Simulation summary

| compound | symmetry | system | functional | electron affinity [eV] |
|---|---|---|---|---|
| NaMn2H2Si3BO11 | P-1 | (001) slab, top layer H (out of NaH), then O, B, O, HO, O, O, Na (out of NaH), Si, Si and O, from the bulk band edges | r2SCAN+U | 2.99 |
| GdTa3O9 | P21/m | (10-2) slab, top layer 2 O, then 2 O and O, from the bulk band edges | DFT-r2SCAN | 4.03 |
| C4H4BrCsN2O3 | P21/c | (100) surface, ending in Br over CsO, from the bulk band edges | r2SCAN+rVV10 | 2.57 |
| Ca2MgSb2 | Cmc21 | (100) slab, top layer Ca2MgSb2, then Ca2MgSb2, from the bulk band edges | r2SCAN+rVV10 | 3.26 |
| MgCd3O4 | P-43m | (110) slab, top layer O, then 2 Cd, from the bulk band edges | DFT-HSE06 | 4.84 |
| Cu2ZnSiSe2S2 | Fmm2 | (113) slab, top layer Cu, then S, from the bulk band edges | DFT-HSE06 | 3.79 |
| C6H8MnO4 | C2/c | (11-1) slab, top layer H, then H and MnHO, from the bulk band edges | r2SCAN+rVV10 | 1.94 |
| Tl2Fe3S4 | Ibam | (110) slab, top layer Fe, then 2 S, Tl and Fe, from the bulk band edges | DFT-r2SCAN | 4.37 |